DFT results

isotropic Eliashberg theory in PBEsol predicts that SrYTl<sub>2</sub> (space group Fm-3m) has a superconducting critical temperature T<sub>c</sub> from the isotropic Eliashberg equations of 0.6 K.
isotropic Eliashberg theory in PBEsol predicts that Sc<sub>2</sub>Ti<sub>2</sub>NbC<sub>2</sub>N<sub>3</sub> (space group R-3m) has a superconducting critical temperature T<sub>c</sub> from the isotropic Eliashberg equations of 2.1 K.
isotropic Eliashberg theory in PBEsol gives RuPdAl<sub>2</sub> (space group Fm-3m) a superconducting critical temperature T<sub>c</sub> from the isotropic Eliashberg equations of 0.0 K.
isotropic Eliashberg theory in r²SCAN predicts that Li2AgIn (space group F-43m) has a superconducting critical temperature T<sub>c</sub> from the isotropic Eliashberg equations of 0.2 K.
isotropic Eliashberg theory in r²SCAN gives LiTl<sub>2</sub> (space group I4/mmm) a superconducting critical temperature T<sub>c</sub> from the isotropic Eliashberg equations of 3.1 K.
isotropic Eliashberg theory in PBEsol predicts that rock-salt thorium monoselenide has a superconducting critical temperature T<sub>c</sub> from the isotropic Eliashberg equations of 0.0 K. Measurements on it find a superconducting temperature of 1.7 K.
isotropic Eliashberg theory in PBEsol gives SrSn<sub>2</sub> (space group P6<sub>3</sub>/mmc) a superconducting critical temperature T<sub>c</sub> from the isotropic Eliashberg equations of 0.6 K.
isotropic Eliashberg theory in PBEsol gives AuPbBi (space group I4mm) a superconducting critical temperature T<sub>c</sub> from the isotropic Eliashberg equations of 4.1 K.
isotropic Eliashberg theory in r²SCAN gives Pd<sub>2</sub>AgH<sub>2</sub> (space group I4/mmm) a superconducting critical temperature T<sub>c</sub> from the isotropic Eliashberg equations of 32.3 K.
isotropic Eliashberg theory in PBEsol gives LaRhSiH (space group P4/nmm) a superconducting critical temperature T<sub>c</sub> from the isotropic Eliashberg equations of 0.3 K.
isotropic Eliashberg theory in PBEsol gives SrPdGe<sub>3</sub> (space group I4mm) a superconducting critical temperature T<sub>c</sub> from the isotropic Eliashberg equations of 0.5 K. When SrPdGe3 (I4mm) is measured, the superconducting temperature is 1.5 K (BaNiSn3 type, polycrystal, resistivity).
isotropic Eliashberg theory in PBEsol predicts that Y<sub>2</sub>ReRu<sub>3</sub> (space group P6<sub>3</sub>/mmc) has a superconducting critical temperature T<sub>c</sub> from the isotropic Eliashberg equations of 7.4 K.